{"formula": "SiCl4 adsorbed on amorphous SiO2 with 4.1 OH per nm²", "case": "coverage 0.69 per nm², intact", "xc": "CCSD(T)-corrected RPA+rSE//r2SCAN+rVV10", "remark": "not checked against measurements; one small patch, and a learned potential made the glass; the surface is metastable, as it has a lower form", "adsorption energy E_ads (negative = exothermic) [eV]": -0.53}
{"formula": "Ru", "sg": "Fm-3m", "case": "Sn on Ru's site at the coherent twin boundary on (111)", "xc": "DFT (r2SCAN)", "tin Bader net charge at the nearest site to the fault plane [e]": 0.61, "nearest-neighbor distance of Sn on the site nearest the fault plane [Å]": 2.72, "Q_Bader(Sn), far from the fault [e]": 0.56, "shortest interatomic distance to Sn at a site far from the fault [Å]": 2.764, "V_rel (far from the fault) [Å^3]": 6.6}
{"formula": "ZnGaInO4", "sg": "P2/m", "case": "Sb_Ga center, Ga and Zn ordered in rows, charge +1, spin 1/2, about Cs symmetry, nucleus: Ga with 5 O at 1.85 to 2.24 Å, 3.43 Å from the atom with the most spin, mean of 2 alike", "xc": "r2SCAN on HSE06 geometries", "remark": "this charge is never the stable one; the isotropic part lacks core polarization; in a test radical the isotropic part was over 25% off the all-electron value", "isotropic hf interaction constant a of ⁶⁹Ga [MHz]": 153, "⁶⁹Ga anisotropic hyperfine parameter b (A∥ = a + 2b) [MHz]": 5.49}
{"formula": "hydroxylated m-HfO2(-111) with terminal and bridging OH coverages of 2.3 and 2.3 nm⁻²", "case": "surface Hf atom (bonded to 6 O, and to Br of the adsorbate; 1.8 Å below the adsorbate-free surface's top heavy atom) beside the adsorbed product of the step O-H* + O-HfBr3* → (O)2HfBr2* + HBr (earlier: HfBr4 binds at O-H and loses Br as HBr), surface coverage 0.76 nm⁻²", "xc": "PBEsol ΔSCF on r2SCAN+rVV10 geometries", "remark": "its lab check passed, but had no case like this; the product may have lower forms; less sure for a transition metal in a compound", "Hf 4f7/2 relative binding energy (substrate line set to zero) [eV]": 0.06}
{"formula": "clean Mo(110)", "case": "reaction MoO2Cl2 → MoOCl2* + O* at a full inhibitor layer of acetic acid (bound by AcOH → C2H3O* + O* + ½ H2; 3.9 per nm²), simulation cell cross-section 1.54 nm²", "xc": "r2SCAN+rVV10", "remark": "not checked against measurements", "reaction energy from the separated reactants to the adsorbed products [eV]": -2.68}
{"formula": "the reaction PF2* → PF* + F* on Al/Ir-terminated IrAl(110)", "xc": "RPBE//rev-vdW-DF2", "remark": "the saddle has no imaginary mode on a rigid slab; an earlier saddle may be higher", "reaction barrier measured from the adsorbed reactant [eV]": 0.58}
{"formula": "CH3CH(CH3)OH adsorbed on Rh(111)", "xc": "rev-vdW-DF2", "remark": "this method missed its lab check on binding energies", "harmonic free energy of adsorption at 10 Pa and 200 °C [eV]": 0.40, "harmonic free energy of adsorption at 10 Pa and 300 °C [eV]": 0.65, "harmonic free energy of adsorption at 10 Pa and 400 °C [eV]": 0.89}
{"formula": "Si", "case": "Ag_Si center, charge 0, spin 1/2, about Cs symmetry, nucleus: Si with 3 Si at 2.33 to 2.35 Å and 1 Ag at 2.47 Å, with the most spin, mean of 2 alike", "xc": "DD-PBE0 on HSE06 geometries", "remark": "not the lowest state that a search found; not HSE06's ground state; may be spin-contaminated; sensitive to the k-mesh", "spin density integrated over the atom's Voronoi cell [electrons]": 0.223}